Computed values

Calculations on LaFe2C2 (#69) with GGA-PBEsol yield a calculated energy gap of 0.00 eV. Calculations on Sc3In2GaN6 (Amm2) with DD-r2SCANH+SOC yield a calculated energy gap of 2.03 eV. Calculations on SrAg2Al3 (#191) with MS2 yield a calculated energy gap of 0.00 eV. Experimentally, unstrained Cr3Ge (A15, Pm-3n) has a band gap of 0 eV (a metal, no gap). Calculations on Cr3Ge (Pm-3n) (-3% biaxial strain in the (111) plane) with HSE06 yield a calculated energy gap of 0.00 eV.